Formula & System & Functional & Remark & C_Q(¹⁷O) [MHz] \\
\hline
underdense amorphous InGaZnO$_4$ of density 5.24 g/cm³ & O atom (bonded to 1 In, 1 Ga and 1 Zn; 3.87 Å from the defect) at an O vacancy holding two H (charge +2; as one H on metal and a hydroxyl; the missing O was bonded to 2 Ga and 1 Zn; nearest metals Ga at 1.9 Å, Ga at 1.9 Å, Zn at 2.6 Å, In at 3.6 Å and Ga at 3.8 Å) & HSE06 on r²SCAN geometries & such values missed their lab check; a learned potential made the glass & 5.37 \\